Formula, Symmetry, System, Theory, Strain-induced change in total energy [meV per atom], Uniaxial stress (tension positive) [GPa]
rhombohedral GaBP2, R3m, under uniaxial strain of -1.5% in the [1-100] direction, r²SCAN+D3(BJ), 2.298, -3.179